Computed values

Compound & Case & Method & Remark & Result \\
\hline
a 6-layer stack of WSe2 in AbA BcB AbA BcB CaC AbA stacking & sites lettered from the bottom, anions in capitals & optB86b-vdW & not checked against measurements & lattice const. (fixed to the 1L value) 3.297 Å; electrostatic potential jump from the vacuum below to the vacuum above -152.0 mV; out-of-plane polarization P_2D (positive upward) -1.346 pC/m \\
bilayer of WSiGeN4 (N-Si-N-W-N-Ge-N from the bottom) sliding from AbBcBbA BaAcAaB to AbBcBbA CbBaBbC stacking & bottom-up stacking notation, uppercase anions & rev-vdW-DF2 & not checked against measurements & lattice const. (fixed to the 1L value) 2.959 Å; change in the electrostatic potential step (top vacuum minus bottom vacuum) 93.9 mV; switchable 2D sheet polarization (half the size of the change in dipole per area normal to the plane) 0.416 pC/m; peak interlayer shear stress (out of AbBcBbA BaAcAaB stacking) 1108 MPa \\